Calculated properties

- NiAs-type NiS: LDA (remark: doubtful: it includes the strain energy of another functional's geometry) formation enthalpy -0.46 eV atom⁻¹; vs experimental value: formation enthalpy -92.8 kJ/mol (NiAs type, 298 K)
- tetragonal TlSbVO4 [P4_322, No. 95]: PBE+U formation enthalpy -1.68 eV atom⁻¹
- cubic Fe6InO8 [Fm-3m, No. 225]: PBE+U formation enthalpy -1.48 eV atom⁻¹
- trigonal CdGeNBi [P3m1, No. 156]: PBE formation enthalpy 0.37 eV atom⁻¹